DFT results

intermediate state in Ta-O bond cleavage by F⁻(aq) in Ta2O5 modeled as the cluster TaO(OH)2-OTaO(OH)2, 2 further explicit waters, etchant at 1 mol/L, a path on which the metal first binds the new group; at this point: with the bond whole and a new group other than water on the metal by B3LYP-D4/C-PCM → Ta-O distance (bond to the leaving group) 1.937 Å, Ta-F distance (new bond) 1.979 Å, angle between the new bond and the bond to the leaving group 152 degrees